formula, system, theory, remark, average polar shift of Mg in the a direction [Å], site-averaged Mg polar displacement δb [Å], c component of the average Mg polar displacement [Å], P_ionic from formal oxidation states [μC/cm²]
"rock-salt MgO:Zr,Li with 1 Zr_Mg and 2 Li_Mg in 16 formula units", "lowest arrangement found, stress-free, space group Cm, pseudocubic axes a ≤ b ≤ c", LDA, not checked against measurements; includes local shifts around the defects, 0.004, 0.000, 0.005, 1.0